According to HSE06 (relaxed in HSE06), oxygen interstitial defect in a-In-Ga-O, In/Ga = 1/5 (at a site where it rests at charge 0 as a peroxide ion, with O bonded to Ga at 1.88 Å, In at 2.13 Å, and O bonded to Ga at 1.86 Å) (remark: a learned potential made the glass; not checked against measurements, and a related check on crystals missed; one site in one model; includes a lasting rearrangement of the glass) has an effective U parameter (correlation energy) of -0.79 eV. At the HSE06 (relaxed in HSE06) level, interstitial O in amorphous In-Zn oxide (In:Zn = 5:1) (at a site where it rests at charge 0 as a peroxide ion, with O bonded to In at 2.16 Å, In at 2.24 Å, and O bonded to In at 2.16 Å, In at 2.28 Å) (remark: a learned potential made the glass; not checked against measurements, and a related check on crystals missed; one site in one model; includes a lasting rearrangement of the glass) shows an effective U parameter (correlation energy) of -0.82 eV.